Simulation summary

## the gas-phase dissociative ionization e⁻ + WSCl → WS⁺ + Cl + 2 e⁻
PBE0-D3(BJ)//ωB97X-D3(BJ) results
remark: not checked against measurements
0 K thermochemical limit for the reaction: 12.23 eV

## dissociative ionization of gas-phase IrOCl3 by electron impact to give IrCl3⁺ + O + 2e⁻
r2SCAN-D4//ωB97X-D3(BJ) results
remark: not checked against measurements; a ground state's spin is unsure
0 K thermochemical limit for the reaction: 13.36 eV

## gas-phase dissociative ionization e⁻ + GeH2Ph → GeHPh + H⁺ + 2 e⁻
PBE0-D3(BJ)//ωB97X-D3(BJ) results
remark: not checked against measurements
0 K thermochemical limit for the reaction: 15.94 eV

## dissociative ionization of gas-phase TaH5 by electron impact to give TaH4⁺ + H + 2e⁻
r2SCAN-D4//ωB97X-D3(BJ) results
remark: not checked against measurements
0 K thermochemical limit for the reaction: 10.58 eV

## electron-induced dipolar dissociation (DD) of an isolated Sn(OH) molecule into Sn⁺ and [OH]⁻
ωB97M-V//ωB97X-D3(BJ) results
remark: not checked against measurements
0 K thermochemical limit for the reaction: 9.05 eV

## gas-phase dissociative ionization e⁻ + InCl2(NMe3) → InCl2 + NMe3⁺ + 2 e⁻
B2GP-PLYP-D3(BJ)//ωB97X-D3(BJ) results
remark: not checked against measurements
0 K thermochemical limit for the reaction: 8.91 eV

## gas-phase ion-pair formation e⁻ + nBuSH → CH3CH2CH2CHSH⁺ + H⁻ + e⁻, parent molecule: 1-butanethiol
B2GP-PLYP-D3(BJ)//ωB97X-D3(BJ) results
remark: not checked against measurements
0 K thermochemical limit for the reaction: 10.04 eV

## gas-phase ion-pair formation e⁻ + GaEtCl → GaCl⁻ + C2H5⁺ + e⁻
ωB97M-V//ωB97X-D3(BJ) results
remark: not checked against measurements
0 K thermochemical limit for the reaction: 8.47 eV

## gas-phase ion-pair formation e⁻ + MoCpH2 → MoH2⁺ (rearranged) + Cp⁻ + e⁻
B2GP-PLYP-D3(BJ)//ωB97X-D3(BJ) results
remark: not checked against measurements
0 K thermochemical limit for the reaction: 8.77 eV

## the gas-phase dissociative ionization e⁻ + CoF4 → CoF3⁺ + F + 2 e⁻
r2SCAN-D4//ωB97X-D3(BJ) results
remark: not checked against measurements; a ground state's spin is unsure
0 K thermochemical limit for the reaction: 14.95 eV

## electron-impact cracking of CuCl(C2H4) gas to CuCl⁺ + C2H4 + 2e⁻
ωB97M-V//ωB97X-D3(BJ) results
remark: not checked against measurements
0 K thermochemical limit for the reaction: 11.61 eV

## electron-impact ion-pair formation from gas-phase COCl2 giving ClCO⁺ and Cl⁻
PBE0-D3(BJ)//ωB97X-D3(BJ) results
remark: not checked against measurements
0 K thermochemical limit for the reaction: 8.22 eV